Relaxed structures from a DFT study of these cases:
- Mg on Ga's site with added H near the interface of pseudomorphic Al0.25Ga0.75N on GaN(0001)
- Mg on Ga's site near the interface of pseudomorphic Al0.25Ga0.75N on GaN(0001)

They can include metastable forms and reference structures, such as a clean host or a free molecule. Learned potentials proposed many of the starting structures, and made any amorphous part.

A periodic cell (Al20Ga139HMgN160), relaxed in r2SCAN:
321
Lattice="12.7344 0 0 0 11.0283 0 0 0 25.7721" pbc="T T T"
N -0.001 1.84 0.712
N 3.183 1.838 0.667
N 6.366 1.84 0.712
N 9.55 1.838 0.667
N 1.589 4.594 0.713
N 4.776 4.595 0.713
N 7.956 4.593 0.719
N 11.143 4.594 0.714
N 3.183 7.354 0.712
N 6.365 7.353 0.673
N 9.551 7.355 0.719
N 12.733 7.352 0.667
N 1.592 10.108 0.712
N 4.773 10.108 0.712
N 7.96 10.108 0.713
N 11.14 10.108 0.712
Ga 1.596 0.922 1.339
Ga 4.769 0.922 1.34
Ga 7.963 0.923 1.341
Ga 11.137 0.922 1.34
Ga 3.182 3.67 1.34
Ga 9.551 3.669 1.343
Ga 1.585 6.436 1.34
Ga 4.778 6.436 1.343
Ga 7.952 6.436 1.344
Ga 11.148 6.436 1.343
Ga -0.001 9.184 1.34
Ga 6.366 9.186 1.343
Ga -0.001 3.676 1.352
Ga 6.364 3.675 1.355
Ga 3.182 9.19 1.352
Ga 9.55 9.193 1.355
N 1.592 0.92 3.293
N 4.772 0.92 3.293
N 7.96 0.92 3.294
N 11.139 0.92 3.293
N 3.183 3.674 3.294
N 6.366 3.676 3.303
N 9.55 3.674 3.296
N 12.733 3.676 3.301
N 1.589 6.435 3.294
N 4.776 6.434 3.295
N 7.956 6.434 3.296
N 11.143 6.434 3.296
N 3.183 9.19 3.301
N 6.366 9.189 3.295
N 9.549 9.191 3.303
N 12.733 9.188 3.293
Ga -0.001 1.837 3.933
Ga 3.182 1.838 3.937
Ga 6.366 1.837 3.935
Ga 9.55 1.838 3.938
Ga 1.591 4.596 3.934
Ga 4.773 4.596 3.935
Ga 7.959 4.595 3.935
Ga 11.141 4.595 3.936
Ga -0.001 7.352 3.938
Ga 3.182 7.352 3.934
Ga 6.366 7.352 3.939
Ga 9.55 7.352 3.935
Ga 1.59 10.11 3.933
Ga 4.775 10.11 3.934
Ga 7.957 10.11 3.936
Ga 11.143 10.11 3.935
N -0.001 1.838 5.886
N 3.183 1.838 5.888
N 6.366 1.838 5.887
N 9.55 1.838 5.889
N 1.591 4.595 5.886
N 4.774 4.595 5.888
N 7.958 4.596 5.887
N 11.141 4.596 5.888
N -0.001 7.352 5.889
N 3.183 7.352 5.887
N 6.366 7.352 5.889
N 9.55 7.352 5.887
N 1.59 10.109 5.886
N 4.775 10.109 5.887
N 7.958 10.109 5.888
N 11.142 10.109 5.887
Ga 1.59 0.919 6.525
Ga 4.775 0.919 6.526
Ga 7.957 0.919 6.527
Ga 11.142 0.919 6.526
Ga 3.183 3.676 6.526
Ga 6.367 3.676 6.527
Ga 9.549 3.677 6.528
Ga 12.733 3.676 6.526
Ga 1.591 6.433 6.526
Ga 4.774 6.433 6.527
Ga 7.958 6.433 6.528
Ga 11.14 6.433 6.528
Ga -0.001 9.191 6.526
Ga 3.182 9.19 6.526
Ga 6.366 9.19 6.528
Ga 9.55 9.19 6.527
N 1.59 0.919 8.477
N 4.775 0.919 8.478
N 7.958 0.919 8.478
N 11.141 0.919 8.478
N 3.183 3.676 8.477
N 6.367 3.677 8.481
N 9.549 3.677 8.479
N 12.733 3.676 8.479
N 1.591 6.433 8.477
N 4.775 6.434 8.479
N 7.958 6.433 8.479
N 11.14 6.434 8.479
N -0.001 9.191 8.477
N 3.182 9.19 8.479
N 6.366 9.189 8.479
N 9.549 9.189 8.481
Ga -0.001 1.837 9.116
Ga 3.183 1.838 9.114
Ga 6.366 1.837 9.118
Ga 9.549 1.839 9.116
Ga 1.592 4.596 9.116
Ga 4.774 4.596 9.118
Ga 7.959 4.598 9.123
Ga 11.14 4.596 9.119
Ga 9.548 7.35 9.123
Ga 3.183 7.351 9.117
Ga 6.368 7.351 9.12
Ga 12.733 7.352 9.115
Ga 1.59 10.11 9.117
Ga 4.776 10.11 9.117
Ga 7.957 10.11 9.118
Ga 11.142 10.11 9.117
N 0 1.836 11.069
N 3.182 1.838 11.065
N 6.366 1.835 11.07
N 9.55 1.838 11.066
N 1.593 4.596 11.069
N 4.772 4.596 11.07
N 7.96 4.599 11.076
N 11.139 4.596 11.071
N 3.183 7.35 11.069
N 9.547 7.348 11.076
N 6.369 7.351 11.071
N 12.733 7.352 11.065
N 1.589 10.111 11.07
N 4.776 10.11 11.07
N 7.956 10.111 11.07
N 11.144 10.11 11.07
Ga 1.592 0.92 11.709
Ga 4.772 0.92 11.71
Ga 7.959 0.92 11.711
Ga 11.14 0.92 11.709
Ga 3.183 3.675 11.71
Ga 6.367 3.676 11.703
Ga 9.549 3.675 11.715
Ga 12.733 3.677 11.698
Ga 1.589 6.434 11.708
Ga 4.777 6.434 11.712
Ga 7.956 6.434 11.735
Ga 11.142 6.434 11.714
Ga -0.001 9.188 11.71
Ga 3.183 9.19 11.699
Ga 6.367 9.188 11.713
Ga 9.549 9.19 11.702
N 0 3.676 13.644
N 6.362 3.672 13.644
N 3.181 9.19 13.644
N 9.551 9.195 13.644
N 1.621 0.937 13.668
N 4.739 0.937 13.666
N 7.989 0.938 13.669
N 11.114 0.938 13.666
N 3.181 3.64 13.668
N 9.553 3.637 13.669
N 1.56 6.449 13.665
N 4.801 6.449 13.666
N 7.926 6.451 13.697
N 11.177 6.45 13.668
N 0 9.154 13.668
N 6.365 9.16 13.667
Ga 0 1.84 14.283
Al 3.181 1.839 14.271
Ga 6.364 1.836 14.284
Al 9.552 1.835 14.271
Ga 1.591 4.596 14.283
Ga 4.775 4.595 14.284
Ga 7.956 4.582 14.313
Ga 11.142 4.595 14.283
Al 0.002 7.351 14.27
Ga 3.182 7.351 14.285
Al 6.354 7.359 14.296
Ga 9.559 7.36 14.313
Ga 1.591 10.109 14.284
Ga 4.772 10.11 14.285
Ga 7.959 10.108 14.284
Ga 11.143 10.111 14.284
N 3.176 1.843 16.166
N 6.353 1.849 16.241
N 9.562 1.817 16.165
N 0.005 1.88 16.241
N 7.925 4.489 16.244
N 1.56 4.577 16.242
N 4.803 4.573 16.243
N 11.177 4.575 16.242
N 0.02 7.353 16.163
N 3.165 7.389 16.241
N 6.297 7.393 16.164
N 9.624 7.433 16.244
N 1.621 10.096 16.242
N 4.726 10.104 16.241
N 7.991 10.091 16.243
N 11.13 10.109 16.24
Ga 1.596 0.924 16.841
Ga 4.756 0.92 16.839
Ga 7.964 0.92 16.835
Ga 11.148 0.925 16.839
Al 0.001 3.679 16.838
Ga 3.182 3.671 16.841
Al 6.368 3.655 16.821
Ga 9.547 3.654 16.819
Ga 1.586 6.435 16.84
Ga 4.774 6.445 16.822
Mg 7.956 6.433 16.81
Ga 11.158 6.447 16.82
Ga 0.002 9.181 16.837
Al 3.178 9.189 16.835
Ga 6.352 9.186 16.821
Al 9.569 9.198 16.82
N 0.002 3.677 18.735
N 6.346 3.655 18.728
N 3.178 9.189 18.733
N 9.56 9.218 18.728
N 1.623 0.939 18.804
N 4.729 0.94 18.803
N 7.991 0.94 18.803
N 11.121 0.941 18.803
N 3.18 3.638 18.804
N 9.571 3.617 18.796
N 1.559 6.447 18.803
N 4.782 6.448 18.797
N 11.202 6.445 18.796
N 0.002 9.15 18.803
N 6.354 9.179 18.797
N 7.924 6.453 18.957
Ga 0.005 1.849 19.408
Al 3.177 1.842 19.407
Ga 6.354 1.823 19.405
Al 9.561 1.82 19.404
Ga 7.954 4.455 19.391
Ga 1.586 4.591 19.408
Ga 4.772 4.59 19.406
Ga 11.155 4.588 19.407
Al 0.018 7.352 19.405
Ga 3.164 7.36 19.406
Al 6.262 7.413 19.391
Ga 9.667 7.425 19.392
Ga 1.596 10.109 19.405
Ga 4.751 10.12 19.406
Ga 7.961 10.111 19.405
Ga 11.154 10.122 19.407
H 7.91 6.458 19.975
N 3.182 1.839 21.298
N 9.55 1.836 21.296
N 0 7.353 21.297
N 6.368 7.352 21.291
N 0 1.877 21.368
N 6.366 1.875 21.366
N 1.558 4.576 21.368
N 4.808 4.577 21.367
N 7.925 4.577 21.36
N 11.174 4.576 21.367
N 3.182 7.391 21.367
N 9.549 7.39 21.361
N 1.623 10.091 21.366
N 4.739 10.091 21.367
N 7.991 10.089 21.366
N 11.11 10.09 21.367
Ga 1.597 0.923 21.972
Ga 4.765 0.924 21.973
Ga 7.964 0.923 21.971
Ga 11.137 0.923 21.973
Al 0 3.676 21.974
Ga 3.181 3.668 21.972
Al 6.362 3.674 21.974
Ga 9.554 3.665 21.974
Ga 1.584 6.436 21.974
Ga 4.776 6.435 21.974
Ga 7.952 6.437 22.038
Ga 11.153 6.435 21.975
Ga 0.001 9.183 21.973
Al 3.18 9.191 21.973
Ga 6.365 9.188 21.974
Al 9.55 9.194 21.974
N 1.626 0.939 23.929
N 4.739 0.939 23.929
N 7.993 0.939 23.928
N 11.107 0.939 23.929
N 3.183 3.636 23.929
N 9.549 3.636 23.929
N 6.367 3.677 23.866
N 12.733 3.677 23.866
N 1.556 6.453 23.929
N 4.811 6.454 23.929
N 11.176 6.454 23.93
N 6.366 9.149 23.929
N 12.733 9.15 23.929
N 3.182 9.19 23.866
N 9.549 9.189 23.866
N 7.924 6.453 23.956
Ga 0 1.843 24.533
Al 3.182 1.838 24.542
Ga 6.366 1.841 24.534
Al 9.55 1.837 24.542
Ga 1.587 4.593 24.534
Ga 4.777 4.593 24.535
Ga 7.954 4.582 24.546
Ga 11.146 4.592 24.536
Al 0 7.353 24.543
Ga 3.181 7.357 24.534
Ga 9.559 7.362 24.546
Ga 1.594 10.108 24.533
Ga 4.769 10.108 24.534
Ga 7.961 10.108 24.535
Ga 11.139 10.108 24.534
Al 6.359 7.357 24.554

A periodic cell (Al20Ga139HMgN160), relaxed in HSE06:
321
Lattice="12.7344 0 0 0 11.0283 0 0 0 25.7721" pbc="T T T"
N -0.001 1.841 0.714
N 3.182 1.838 0.673
N 6.366 1.84 0.718
N 9.55 1.839 0.671
N 1.588 4.594 0.716
N 4.776 4.594 0.718
N 7.956 4.594 0.714
N 11.144 4.594 0.714
N -0.001 7.353 0.671
N 3.182 7.355 0.718
N 6.366 7.352 0.672
N 9.55 7.355 0.714
N 1.592 10.108 0.716
N 4.772 10.109 0.718
N 7.96 10.109 0.717
N 11.14 10.109 0.715
Ga 1.595 0.922 1.338
Ga 4.769 0.922 1.339
Ga 7.963 0.922 1.338
Ga 11.137 0.922 1.337
Ga 3.182 3.671 1.339
Ga 9.55 3.671 1.336
Ga 12.733 3.676 1.35
Ga 1.585 6.436 1.338
Ga 4.779 6.436 1.338
Ga 7.953 6.436 1.336
Ga 11.146 6.436 1.336
Ga 6.367 9.185 1.338
Ga 9.55 9.19 1.35
Ga 12.733 9.185 1.337
Ga 6.367 3.677 1.351
Ga 3.182 9.191 1.352
N 1.593 0.92 3.295
N 4.773 0.92 3.296
N 7.961 0.92 3.295
N 11.141 0.92 3.294
N 0 3.676 3.302
N 3.183 3.673 3.296
N 6.367 3.676 3.303
N 9.551 3.674 3.294
N 1.59 6.434 3.295
N 4.777 6.434 3.296
N 7.957 6.434 3.294
N 11.144 6.434 3.294
N 0 9.188 3.295
N 3.183 9.19 3.304
N 6.367 9.188 3.295
N 9.551 9.19 3.302
Ga 0 1.837 3.93
Ga 3.183 1.837 3.934
Ga 6.367 1.837 3.93
Ga 9.551 1.838 3.932
Ga 1.592 4.595 3.93
Ga 4.774 4.595 3.93
Ga 7.96 4.595 3.929
Ga 11.142 4.595 3.929
Ga 0 7.352 3.933
Ga 3.184 7.35 3.931
Ga 6.367 7.352 3.934
Ga 9.551 7.351 3.929
Ga 1.591 10.11 3.93
Ga 4.777 10.109 3.931
Ga 7.958 10.109 3.93
Ga 11.144 10.109 3.929
N 0.002 1.837 5.886
N 3.184 1.837 5.888
N 6.368 1.837 5.886
N 9.553 1.837 5.887
N 1.593 4.594 5.886
N 4.776 4.594 5.888
N 7.961 4.594 5.886
N 11.144 4.594 5.886
N 0.001 7.351 5.888
N 3.185 7.351 5.888
N 6.369 7.351 5.889
N 9.552 7.351 5.886
N 1.593 10.109 5.886
N 4.777 10.108 5.888
N 7.96 10.108 5.887
N 11.145 10.109 5.886
Ga 1.592 0.918 6.522
Ga 4.777 0.918 6.521
Ga 7.96 0.918 6.519
Ga 11.144 0.918 6.521
Ga 0.001 3.675 6.521
Ga 3.184 3.675 6.521
Ga 6.369 3.675 6.52
Ga 9.553 3.675 6.52
Ga 1.593 6.431 6.521
Ga 4.777 6.432 6.522
Ga 7.961 6.432 6.521
Ga 11.144 6.432 6.52
Ga 0.001 9.19 6.521
Ga 3.184 9.189 6.521
Ga 6.369 9.189 6.522
Ga 9.553 9.189 6.52
N 1.593 0.917 8.478
N 4.777 0.918 8.477
N 7.961 0.918 8.474
N 11.146 0.918 8.476
N 0.002 3.674 8.478
N 3.184 3.674 8.476
N 6.37 3.674 8.477
N 9.554 3.674 8.475
N 1.594 6.431 8.476
N 4.778 6.432 8.48
N 7.962 6.431 8.478
N 11.145 6.431 8.475
N 0.003 9.189 8.476
N 3.185 9.189 8.479
N 6.369 9.188 8.48
N 9.555 9.189 8.477
Ga 0.002 1.835 9.114
Ga 3.185 1.836 9.111
Ga 6.37 1.834 9.111
Ga 9.554 1.836 9.109
Ga 1.594 4.593 9.113
Ga 4.775 4.591 9.108
Ga 7.963 4.592 9.111
Ga 11.144 4.594 9.112
Ga 3.184 7.35 9.11
Ga 6.372 7.349 9.112
Ga 9.555 7.35 9.111
Ga 0.002 7.351 9.11
Ga 1.593 10.108 9.115
Ga 4.777 10.109 9.11
Ga 7.963 10.11 9.108
Ga 11.148 10.109 9.112
N 0.004 1.834 11.07
N 3.185 1.835 11.066
N 6.37 1.831 11.067
N 9.555 1.835 11.062
N 1.596 4.594 11.07
N 4.773 4.589 11.063
N 7.965 4.59 11.067
N 11.144 4.594 11.066
N 3.183 7.348 11.068
N 6.374 7.348 11.073
N 9.558 7.349 11.067
N 0.005 7.352 11.063
N 1.594 10.108 11.073
N 4.777 10.11 11.068
N 7.964 10.113 11.063
N 11.152 10.11 11.067
Ga 1.595 0.917 11.71
Ga 4.776 0.92 11.705
Ga 7.966 0.921 11.707
Ga 11.144 0.918 11.709
Ga 0.001 3.674 11.698
Ga 3.183 3.67 11.708
Ga 6.369 3.671 11.692
Ga 9.557 3.67 11.707
Ga 1.59 6.431 11.706
Ga 4.772 6.424 11.688
Ga 7.975 6.424 11.701
Ga 11.151 6.431 11.707
Ga 0.003 9.186 11.71
Ga 3.186 9.187 11.698
Ga 6.373 9.197 11.688
Ga 9.557 9.191 11.693
N 0.002 3.674 13.646
N 6.362 3.668 13.635
N 9.557 9.198 13.634
N 1.624 0.932 13.671
N 4.746 0.934 13.668
N 7.993 0.937 13.669
N 11.118 0.936 13.667
N 3.183 3.637 13.67
N 9.56 3.635 13.659
N 1.565 6.445 13.668
N 4.805 6.44 13.651
N 7.954 6.436 13.672
N 11.185 6.447 13.66
N 0.006 9.153 13.67
N 3.192 9.183 13.652
N 6.376 9.16 13.651
Al 6.393 7.337 14.144
Ga 0.002 1.84 14.289
Al 3.182 1.834 14.272
Ga 6.37 1.837 14.289
Al 9.559 1.838 14.274
Ga 1.589 4.589 14.289
Ga 4.78 4.584 14.28
Ga 7.962 4.564 14.3
Ga 11.144 4.595 14.289
Al 0.003 7.35 14.275
Ga 3.179 7.342 14.279
Ga 9.579 7.366 14.3
Ga 1.596 10.105 14.29
Ga 4.78 10.115 14.278
Ga 7.973 10.11 14.28
Ga 11.147 10.111 14.29
H 5.308 7.963 15.776
N 6.157 7.472 16.075
N 3.178 1.828 16.168
N 6.356 1.845 16.245
N 9.565 1.837 16.168
N 0.006 1.88 16.245
N 4.799 4.546 16.243
N 7.905 4.504 16.216
N 1.561 4.576 16.246
N 11.168 4.584 16.243
N 0.01 7.353 16.168
N 9.604 7.444 16.216
N 1.63 10.088 16.247
N 4.752 10.085 16.25
N 8.014 10.107 16.242
N 11.134 10.114 16.245
N 3.188 7.374 16.251
Ga 7.983 0.943 16.85
Al 6.379 3.649 16.843
Ga 9.531 3.678 16.841
Al 12.725 3.683 16.846
Mg 7.941 6.444 16.819
Ga 11.133 6.456 16.841
Ga 0.002 9.181 16.849
Al 9.584 9.194 16.842
Ga 1.593 0.919 16.852
Ga 4.757 0.924 16.854
Ga 11.143 0.933 16.853
Ga 3.167 3.647 16.854
Ga 4.701 6.337 16.922
Ga 1.569 6.435 16.853
Al 3.179 9.188 16.859
Ga 6.414 9.3 16.922
N 6.36 3.669 18.741
N 12.73 3.679 18.739
N 3.184 9.187 18.747
N 9.554 9.199 18.74
N 1.622 0.937 18.809
N 4.738 0.935 18.811
N 7.992 0.941 18.809
N 11.11 0.943 18.811
N 3.178 3.636 18.81
N 9.543 3.644 18.806
N 4.8 6.443 18.836
N 1.556 6.452 18.81
N 11.168 6.457 18.805
N 0 9.154 18.808
N 6.371 9.162 18.835
N 7.902 6.466 18.86
Al 3.179 1.836 19.416
Ga 6.368 1.846 19.417
Al 9.55 1.849 19.411
Ga 12.731 1.85 19.414
Ga 1.578 4.591 19.415
Ga 4.783 4.571 19.434
Ga 7.944 4.615 19.406
Ga 11.139 4.598 19.406
Al 6.375 7.347 19.439
Ga 3.171 7.361 19.43
Ga 9.527 7.356 19.405
Al 12.724 7.352 19.411
Ga 1.593 10.106 19.417
Ga 4.76 10.11 19.431
Ga 7.985 10.114 19.432
Ga 11.136 10.108 19.414
N 3.18 1.839 21.305
N 9.549 1.84 21.302
N 6.351 7.361 21.326
N 12.732 7.354 21.302
N -0.001 1.878 21.372
N 6.364 1.874 21.375
N 1.557 4.577 21.373
N 4.803 4.574 21.384
N 7.921 4.573 21.377
N 11.172 4.579 21.369
N 3.177 7.39 21.381
N 9.551 7.395 21.377
N 1.622 10.092 21.374
N 4.738 10.094 21.382
N 7.991 10.094 21.383
N 11.11 10.094 21.373
Ga 1.595 0.924 21.977
Ga 4.765 0.927 21.981
Ga 7.966 0.928 21.98
Ga 11.133 0.926 21.974
Ga 3.177 3.667 21.981
Al 6.368 3.675 21.982
Ga 9.546 3.671 21.972
Al 12.729 3.679 21.975
Ga 1.576 6.438 21.979
Ga 4.776 6.438 21.987
Ga 7.949 6.439 21.966
Ga 11.144 6.44 21.972
Al 3.179 9.192 21.984
Ga 6.364 9.186 21.987
Al 9.552 9.19 21.98
Ga 12.731 9.182 21.976
N 1.624 0.939 23.933
N 4.738 0.94 23.936
N 7.992 0.941 23.936
N 11.107 0.94 23.932
N 3.179 3.636 23.936
N 9.549 3.638 23.932
N 6.364 3.676 23.875
N 12.732 3.677 23.869
N 1.554 6.453 23.935
N 4.805 6.452 23.941
N 7.922 6.454 23.931
N 11.175 6.454 23.932
N 3.181 9.191 23.875
N 6.365 9.154 23.941
N 9.55 9.193 23.874
N 12.732 9.151 23.933
Al 3.181 1.838 24.546
Ga 6.366 1.844 24.537
Al 9.55 1.841 24.543
Ga 12.732 1.845 24.533
Ga 1.583 4.593 24.535
Ga 4.777 4.592 24.537
Ga 7.953 4.595 24.531
Ga 11.144 4.594 24.532
Ga 3.18 7.357 24.538
Al 6.366 7.352 24.544
Ga 9.548 7.357 24.531
Al 12.731 7.353 24.544
Ga 1.593 10.107 24.536
Ga 4.768 10.108 24.539
Ga 7.963 10.109 24.537
Ga 11.137 10.108 24.534
